Q: What does r²SCAN give for Rb₃Fe₂S₄ (P2₁/m)?
A: The computed least direct gap is 1.46 eV.